Simulation summary

Calculations on SmKP2S6 in P21 with r2SCAN meta-GGA (remark: signs depend on the cell's orientation) yield an optical-phonon contribution to the Pockels tensor element r12 of 0.87 pm/V, an optical-phonon contribution to the Pockels tensor element r22 of -0.04 pm/V, an optical-phonon contribution to the Pockels tensor element r61 of 0.48 pm/V, an optical-phonon contribution to the Pockels tensor element r41 of -0.30 pm/V, an optical-phonon contribution to the Pockels tensor element r32 of -0.32 pm/V and an optical-phonon contribution to the Pockels tensor element r43 of -0.11 pm/V. Calculations on ZnCaSrAs2 in Cmc21 with r²SCAN and r²SCAN+rVV10 (remark: signs depend on the cell's orientation) yield an optical-phonon contribution to the Pockels tensor element r23 of -0.33 pm/V, an optical-phonon contribution to the Pockels tensor element r13 of -0.56 pm/V, an optical-phonon contribution to the Pockels tensor element r33 of 1.15 pm/V, an optical-phonon contribution to the Pockels tensor element r42 of 0.17 pm/V and an optical-phonon contribution to the Pockels tensor element r51 of -0.04 pm/V.